Calculated properties

r2SCAN+rVV10 gives a free-standing (110) film of 6 cation layers cut from tetragonal (P42/nmc) Hf0.5Zr0.5O2 (indexed on a 3.6 × 3.6 × 5.2 Å cell, Hf and Zr in alternate planes, with 1 × (O replaced by 2 F) on each face per 26 Å² cell) (remark: not checked against measurements; it may have no barrier to the lower form; only metastable) an effective coordination number (ECoN) of cation layer 1 from the higher-vacuum-level surface of 6.1, an effective coordination number (ECoN) of cation layer 2 from the higher-vacuum-level surface of 6.9, an effective coordination number (ECoN) of cation layer 3 from the higher-vacuum-level surface of 6.6, an effective coordination number (ECoN) of cation layer 4 from the higher-vacuum-level surface of 6.7, an effective coordination number (ECoN) of cation layer 5 from the higher-vacuum-level surface of 7.0 and an effective coordination number (ECoN) of cation layer 6 from the higher-vacuum-level surface of 6.1.
r2SCAN+rVV10 predicts that an unsupported 4-cation-layer HfO2 (211) slab cleaved from the antipolar Pbca phase (Miller indices referred to a 10.0 × 5.2 × 5.0 Å cell, clean surface) (remark: not checked against measurements) has an effective CN in cation plane 1, numbered from the surface inward and averaged over both faces of 5.7 and an effective CN in cation plane 2, numbered from the surface inward and averaged over both faces of 6.9.
r2SCAN+rVV10 predicts that a free-standing ZrO2 slab (parent phase: polar orthorhombic Pca21, orientation: (001), cation layers: 4) (polarization along c, 1 OH⁻ adsorbed on the positive surface and 1 H⁺ on the negative surface per 27 Å² cell) (remark: not checked against measurements) has an effective coordination number in cation layer 1, counted from the positively polarized surface of 5.5, an effective coordination number in cation layer 2, counted from the positively polarized surface of 6.8, an effective coordination number in cation layer 3, counted from the positively polarized surface of 6.6 and an effective coordination number in cation layer 4, counted from the positively polarized surface of 5.7.